When a defect pair of Y incorporated on the Al sublattice and Zr incorporated on the Al sublattice in w-AlN (charge -1, spin 1, about Cs symmetry, nucleus: Al with 4 N at 1.83 to 1.90 Å, 3.2 Å from the atom with the most spin, mean of 2 alike) is calculated with HSE (remark: sensitive to the k-mesh; the sign means little, as η is near 1), the ²⁷Al CQ is -3.14 MHz and the quadrupolar asymmetry parameter ηQ is 0.96.
When C on Al's site next to Cl on O's site in alpha-Al2O3 [R-3c] (charge +1, spin 1/2, about C1 symmetry, nucleus: Al with 6 O at 1.83 to 1.97 Å, 2.71 Å from the atom with the most spin) is calculated with r²SCAN on HSE06 geometries, the ²⁷Al CQ is 2.04 MHz and the spin density integrated over the atom's Voronoi cell is 0.010 electrons.